| compound | space group | case | method | remark | formation energy [eV] |
|---|---|---|---|---|---|
| Cu$_4$TiP$_2$As$_2$ | P4/mmm, No. 123 | V$_{Cu}^{0}$, 36-atom supercell, referenced to the pure elements | GGA-PBE | - | 0.0 |
| RuAl$_2$ | I4/mmm, No. 139 | H$_{i}^{0}$, 27-atom cell, Al-rich growth conditions | GGA-PBE | doubtful: it includes the strain energy of another functional's geometry | 1.0 |
| HfZrS$_2$Te$_2$ | Pm, No. 6 | V$_{Hf}^{0}$ (site 2 of 2), 24-atom supercell, referenced to the pure elements | PBE+D3(BJ) | - | 4.7 |
| HfZr$_2$TiO$_8$ | Pm, No. 6 | V$_{O}^{0}$ (site 4 of 8), 24-atom supercell, referenced to the pure elements | MACE-MPA-0+D3(BJ) (machine-learned potential) | - | 5.5 |
| Zr$_3$NbN$_4$ | Cmmm, No. 65 | O$_{i}^{0}$, 32-atom supercell, referenced to the pure elements | r2SCAN+rVV10 | doubtful: it includes the strain energy of another functional's geometry | -0.1 |
| Ga$_3$SbAs$_2$ | P3m1, No. 156 | V$_{Sb}^{0}$ (site 1 of 2), 48-atom supercell, referenced to the pure elements | LDA | doubtful: it includes the strain energy of another functional's geometry | 2.7 |
| SiO2 | P1 | neutral O vacancy (site 4 of 8), 24-atom cell, Si-rich | vdW-DF-C09 | doubtful: it includes the strain energy of another functional's geometry | 1.4 |
| Ta$_3$TiSi$_8$ | C222, No. 21 | V$_{Ta}^{0}$ (10-fold site), 24-atom supercell, referenced to the pure elements | PET-OMat-S (machine-learned potential) | - | 3.5 |